Computed values

Within AM05, Sb substituting for Ta in rock salt TaC (space group Fm-3m, No. 225) (on 1 of 27 sublattice sites) is found to have a DOS within ~0.4 eV of E<sub>F</sub> of 0.276 states/eV per atom.
Pb substituting for Ag in AgNi<sub>2</sub>AsO<sub>6</sub> (space group R3, No. 146) (on 1 of 4 sublattice sites) was studied in r2SCAN meta-GGA (remark: doubtful), where its unit cell dimension c equals 14.16 Å.
CoCu(11-20) surface (space group R-3m, No. 166) (5.0-Å-thick slab) was studied in PBEsol+SOC, where its work function φ equals 4.5 eV.
PdNiAu<sub>2</sub>Sn<sub>4</sub> (space group P2/m, No. 10) was studied in r2SCAN meta-GGA, where its a-axis length equals 5.487 Å, its cell length b equals 4.151 Å and its unit cell dimension c equals 7.189 Å.